Q: What does PBEsol+D3(BJ) give for CdZnMg4O6 in C2 (remark: doubtful: it includes the strain energy of another functional's geometry)?
A: The E_mix (ref. Mg2ZnO3 and Mg2CdO3, both C2/c) is 9.720 meV/atom.